Calculated properties

Calculations on the O(i)-W(In) associate in IGZO (P2/m) (ordered cation arrangement, most stable geometry at each charge q) with DFT-r2SCAN (remark: not checked against measurements) yield a transition level (+3/+1) above Ev of 0.46 eV, a linear pressure coefficient of ε(+3/+1) − E_VBM of -23 meV/GPa and a shift per unit pressure of the (+3/+1) trap depth measured from the conduction band edge, EC − ET of 43 meV/GPa.
Calculations on the C(O) defect in α-gallium oxide (R-3c) with r2SCAN with HSE06 band edges (remark: the host's gap may be too narrow) yield a transition level (+2/0) above Ev of 2.74 eV, a transition level (+2/0) below Ec of 1.90 eV, an acceptor ionization energy (0/-1) of 2.82 eV, an acceptor level (0/-1) below Ec of 1.82 eV, a double acceptor level (-1/-2) above Ev of 3.99 eV and a double acceptor level (-1/-2) below Ec of 0.65 eV.
With DFT-HSE06, we obtain for the Mg(Si) defect in 4H-silicon carbide (at the k site of Si, total magnetic moment 2 μ_B for q = 0 and 1 μ_B for q = -1) an acceptor ionization energy (0/-1) of 0.68 eV and an acceptor level (0/-1) below Ec of 2.46 eV.
Calculations on the B(Hf) defect in o-hafnium oxide (Pca2_1) with DFT-HSE06 (remark: the host's gap may be too narrow; not checked against measurements) yield a transition level (+1/-1) above Ev of 1.28 eV and a transition level (+1/-1) below Ec of 4.79 eV.